DFT results

* bare Cu(110), surface Cu atom (bonded to H and 7 Cu, and to Si of the adsorbate; 0.1 Å above the adsorbate-free surface's top heavy atom; one of 3 alike) beside the adsorbed product of the step SiH4 → SiH3* + H*, coverage 0.93 per nm²: r2SCAN on r2SCAN+rVV10 geometries (remark: the product may have lower forms) Bader atomic charge q(Cu) in the electronic ground state 0.06 e, Bader charge on Cu in the core-hole state, including the charge of the hole 0.54 e, range of initial-state Cu 2p3/2 core-level shifts among like atoms (max − min) 0.32 eV